Formula	Space group	Case	Method	Remark	Result
nickel monoaluminide	Imma	-	PBEsol+DMFT	-	largest lasting moment of a d shell in the paramagnet 0.000 μB; largest instantaneous moment of a d shell 0.952 μB; mass enhancement of the quasiparticles 1.155
calcium cobalt silicide (CaCo2Si2)	I4/mmm	+1% [110] uniaxial strain	PBEsol+DMFT	-	largest lasting moment of a d shell in the paramagnet 0.103 μB; largest instantaneous moment of a d shell 1.352 μB; mass enhancement of the quasiparticles 1.219
Sc2Pd2PBiO2	P4mm	-	PBEsol+DMFT	-	largest lasting moment of a d shell in the paramagnet 0.043 μB; largest instantaneous moment of a d shell 0.766 μB; mass enhancement of the quasiparticles 1.026
FeRuRh10 intermetallic	C2/m	-	PBEsol+DMFT	not the ground state	largest lasting moment of a d shell in the paramagnet 2.517 μB; largest instantaneous moment of a d shell 2.811 μB
perovskite LaNiO3	R-3c	-	PBEsol+DMFT	-	largest lasting moment of a d shell in the paramagnet 0.568 μB; largest instantaneous moment of a d shell 1.355 μB; mass enhancement of the quasiparticles 2.699
gadolinium copper manganese germanide (GdCuMnGe2)	I-4m2	under biaxial strain of -3.6% in the (100) plane	PBEsol+DMFT	-	largest lasting moment of a d shell in the paramagnet 2.743 μB; largest instantaneous moment of a d shell 3.079 μB
NbWSSe3	P3m1	-	PBEsol+DMFT	-	largest lasting moment of a d shell in the paramagnet 0.236 μB; mass enhancement of the quasiparticles 1.140
Rh4Ni intermetallic	Immm	-	PBEsol+DMFT	-	largest lasting moment of a d shell in the paramagnet 0.239 μB; largest instantaneous moment of a d shell 1.317 μB; mass enhancement of the quasiparticles 1.384